Simulation summary

Formula; System; Method; Remark; Result
4H-SiC; N_{C}–Cl_{C} complex, 4H polytype, charge +1, spin 1/2, on the hexagonal site of C and the hexagonal site of C, about C1 symmetry, nucleus: Cl with 3 Si at 2.21 to 2.43 Å, part of the defect, 2.43 Å from the atom with the most spin; r2SCAN on HSE06 geometries; -; "quadrupolar coupling constant CQ of chlorine-35 21.6 MHz; site spin magnetisation (Voronoi-cell integration) 0.019 electrons"
monoclinic ZrO₂; Nb_{Zr}–Cl_{O} complex, charge +1, spin 1/2, on the O site with 3 Zr at a mean 2.09 Å, about C1 symmetry, nucleus: Cl with 1 Nb at 2.37 Å, 2 Zr at 2.45 to 2.62 Å and 3 O at 2.63 to 2.70 Å, part of the defect, 2.37 Å from the atom with the most spin; PBEsol on HSE06 geometries; the sign means little, as η is near 1; quadrupolar coupling constant CQ of chlorine-35 -13.3 MHz